First-principles data

TaNb3S8 (P2/m), -2% biaxial strain in the (001) plane
functional: PBE+D3(BJ)
V/N: 18.3 A^3/atom